DFT results

A Zn atom (bonded to 4 O; 2.78 Å from the defect) at an O vacancy holding two H (charge 0; as two H on metals; the missing O was bonded to 2 Ga and 1 Zn; nearest metals Zn at 1.8 Å, Ga at 2.0 Å, Ga at 2.2 Å, In at 3.6 Å and Zn at 3.7 Å) in amorphous InGaZnO4 (cooled at 270 K/ps) was studied in HSE06 on r2SCAN geometries (remark: such values missed their lab check; a learned potential made the glass; includes a lasting rearrangement of the glass), where its quadrupole coupling C_Q of ⁶⁷Zn equals -25.5 MHz.